DFT results

When a Ga atom (neighbours O at 1.82, 1.85, 1.88 and 1.88 Å; nearest metal Ga at 2.90 Å; 3.18 Å from the defect) at an O vacancy holding one H (charge 0; as H on metal; the missing O was bonded to 3 Ga; nearest metals Ga at 1.8 Å, Ga at 1.8 Å, Ga at 2.5 Å, Ga at 3.1 Å and Ga at 3.4 Å) in amorphous Ga2O3 is calculated with HSE06 on r2SCAN geometries (remark: a learned potential made the glass; this form is never the stable one in HSE06), the net s spin on the atom (in its PAW sphere) is 0.004 electrons, the net p spin on the atom (in its PAW sphere) is 0.005 electrons and the net d spin on the atom (in its PAW sphere) is 0.001 electrons.

When an In atom (neighbours O at 2.02, 2.09, 2.10 and 2.16 Å; nearest metal In at 3.23 Å; 2.33 Å from the defect) at an O vacancy (charge +1; the missing O was bonded to 3 In and 1 Ga; nearest metals In at 2.0 Å, In at 2.3 Å, In at 2.5 Å, Ga at 2.7 Å and Zn at 3.5 Å) in low-density non-crystalline InGaZnO4 (mass density 4.75 g/cm³) is calculated with LAK on r2SCAN geometries (remark: a learned potential made the glass; this form is never the stable one in HSE06), the net s spin on the atom (in its PAW sphere) is 0.016 electrons, the net p spin on the atom (in its PAW sphere) is 0.013 electrons and the net d spin on the atom (in its PAW sphere) is 0.007 electrons.

We ran r2SCAN on a Ga atom (neighbours O at 1.83, 1.88, 1.89 and 1.90 Å; nearest metal Zn at 2.94 Å; 2.71 Å from the defect) at interstitial H (charge 0; as H on metal; nearest metals Zn at 1.7 Å, Ga at 2.1 Å, Ga at 2.6 Å, Ga at 2.7 Å and Ga at 3.1 Å) in non-crystalline In–Ga–Zn oxide with [In]:[Ga]:[Zn] = 1:4:1 (remark: a learned potential made the glass; this form is never the stable one in HSE06) and found that its net s spin on the atom (in its PAW sphere) is -0.001 electrons, its net p spin on the atom (in its PAW sphere) is -0.002 electrons and its net d spin on the atom (in its PAW sphere) is 0.000 electrons.

When a Ga atom (neighbours O at 1.87, 1.88 and 1.91 Å; nearest metal Ga at 3.19 Å; 1.82 Å from the defect) with the most spin in its sphere at an O vacancy (charge +1; the missing O was bonded to 3 In and 1 Ga; nearest metals Ga at 1.8 Å, In at 2.3 Å, In at 2.6 Å, In at 2.7 Å and Ga at 3.6 Å) in amorphous In-Ga oxide (In:Ga = 1:1) is calculated with r2SCAN (remark: a learned potential made the glass; this form is never the stable one in HSE06), the net s spin on the atom (in its PAW sphere) is 0.121 electrons, the net p spin on the atom (in its PAW sphere) is 0.098 electrons and the net d spin on the atom (in its PAW sphere) is 0.007 electrons.

We ran r2SCAN on an O atom (neighbours Zn at 1.81 Å (which has 3 O), Zn at 1.97 Å (4 O), In at 2.08 Å (4 O); 3.97 Å from the defect) at an O vacancy holding one H (charge 0; as H on metal; the missing O was bonded to 3 In and 1 Zn; nearest metals Zn at 1.9 Å, In at 2.2 Å, In at 2.8 Å, In at 3.4 Å and Zn at 3.8 Å) in non-crystalline In–Ga–Zn oxide with [In]:[Ga]:[Zn] = 1:1:2 (remark: a learned potential made the glass; this form is never the stable one in HSE06) and found that its net s spin on the atom (in its PAW sphere) is 0.006 electrons and its net p spin on the atom (in its PAW sphere) is 0.113 electrons.

When an H atom (neighbours Zn at 1.70 Å (which has 3 O), In at 2.02 Å (4 O), In at 2.32 Å (5 O); nearest O at 2.72 and 2.92 Å) at an O vacancy holding one H (charge 0; as H on metal; the missing O was bonded to 2 In and 1 Zn; nearest metals Zn at 1.8 Å, In at 2.1 Å, In at 2.3 Å, In at 3.4 Å and Zn at 3.4 Å) in non-crystalline In–Ga–Zn oxide with [In]:[Ga]:[Zn] = 2:1:3 is calculated with r2SCAN (remark: a learned potential made the glass; it may ionize in a larger cell; this form is never the stable one in HSE06), the net s spin on the atom (in its PAW sphere) is 0.024 electrons.

We ran LAK on r2SCAN geometries on a Zn atom (neighbours O at 1.96, 1.97, 1.99 and 2.06 Å; nearest metal Zn at 3.03 Å; 4.07 Å from the defect) at an O vacancy (charge +1; the missing O was bonded to 1 In, 1 Ga and 1 Zn; nearest metals In at 1.9 Å, Zn at 2.2 Å, Ga at 2.8 Å, Zn at 3.1 Å and Zn at 3.3 Å) in amorphous In-Ga-Zn oxide (In:Ga:Zn = 1:1:4) (remark: a learned potential made the glass; it may ionize in a larger cell; this form is never the stable one in HSE06) and found that its net s spin on the atom (in its PAW sphere) is 0.004 electrons, its net p spin on the atom (in its PAW sphere) is 0.002 electrons and its net d spin on the atom (in its PAW sphere) is -0.001 electrons.

When an O atom (neighbours Zn at 1.92 Å (which has 3 O), Zn at 1.97 Å (4 O), Zn at 2.13 Å (4 O), Zn at 2.18 Å (5 O); 2.4 Å from the defect) at an O vacancy (charge +1; the missing O was bonded to 1 Ga and 2 Zn; nearest metals Ga at 1.8 Å, Zn at 1.8 Å, Zn at 1.8 Å, Zn at 3.1 Å and Zn at 3.4 Å) in amorphous gallium zinc oxide with an atomic Ga:Zn ratio of 1:5 is calculated with HSE06 on r2SCAN geometries (remark: a learned potential made the glass; this form is never the stable one in HSE06), the net s spin on the atom (in its PAW sphere) is 0.006 electrons and the net p spin on the atom (in its PAW sphere) is 0.049 electrons.

We ran HSE06 on r2SCAN geometries on a Ga atom (neighbours O at 1.83, 1.88, 2.03 and 2.20 Å; nearest metal Ga at 2.74 Å; 1.86 Å from the defect) at an O vacancy (charge +1; the missing O was bonded to 3 Ga; nearest metals Ga at 1.6 Å, Ga at 1.9 Å, Ga at 2.1 Å, Zn at 3.2 Å and Ga at 3.2 Å) in amorphous gallium zinc oxide with an atomic Ga:Zn ratio of 2:1 (remark: a learned potential made the glass; this form is never the stable one in HSE06) and found that its net s spin on the atom (in its PAW sphere) is 0.076 electrons, its net p spin on the atom (in its PAW sphere) is 0.068 electrons and its net d spin on the atom (in its PAW sphere) is 0.009 electrons.

When an O atom (neighbours Ga at 1.90 Å (which has 4 O), Zn at 2.03 Å (4 O), Ga at 2.03 Å (5 O), In at 2.19 Å (5 O); 2.37 Å from the defect) at an O vacancy (charge +1; the missing O was bonded to 1 In and 2 Ga; nearest metals Ga at 1.8 Å, In at 2.1 Å, Ga at 2.6 Å, Ga at 3.4 Å and Ga at 3.7 Å) in amorphous In-Ga-Zn oxide (In:Ga:Zn = 2:3:1) is calculated with HSE06 on r2SCAN geometries (remark: a learned potential made the glass; this form is never the stable one in HSE06), the net s spin on the atom (in its PAW sphere) is 0.010 electrons and the net p spin on the atom (in its PAW sphere) is 0.035 electrons.

We ran HSE06 on r2SCAN geometries on a Ga atom (neighbours O at 1.83, 1.89 and 1.95 Å; nearest metal Ga at 2.91 Å; 1.92 Å from the defect) with the most spin in its sphere at an O vacancy holding one H (charge 0; as H on metal; the missing O was bonded to 2 Ga; nearest metals Ga at 1.6 Å, Ga at 1.9 Å, Ga at 2.6 Å, In at 3.2 Å and Ga at 3.5 Å) in amorphous In-Ga oxide (In:Ga = 1:2) (remark: a learned potential made the glass; it may ionize in a larger cell; this form is never the stable one in HSE06) and found that its net s spin on the atom (in its PAW sphere) is 0.195 electrons, its net p spin on the atom (in its PAW sphere) is 0.138 electrons and its net d spin on the atom (in its PAW sphere) is 0.004 electrons.

We ran HSE06 on r2SCAN geometries on a Zn atom (neighbours O at 1.99, 2.02, 2.03 and 2.07 Å; H at 2.06 Å; nearest metal Zn at 2.92 Å; 2.06 Å from the defect) at interstitial H (charge 0; as H on metal; nearest metals Zn at 2.0 Å, Zn at 2.1 Å, Ga at 2.8 Å, Zn at 2.9 Å and Ga at 3.0 Å) in non-crystalline In–Ga–Zn oxide with [In]:[Ga]:[Zn] = 2:2:1 (remark: a learned potential made the glass; this form is never the stable one in HSE06) and found that its net s spin on the atom (in its PAW sphere) is -0.003 electrons, its net p spin on the atom (in its PAW sphere) is 0.005 electrons and its net d spin on the atom (in its PAW sphere) is 0.021 electrons.